When the Ru2SeS3 (010) surface [#4] (top layer 2 S, then 2 Ru, from the bulk band edges) is calculated with HSE06, the electron affinity χ is 4.36 eV.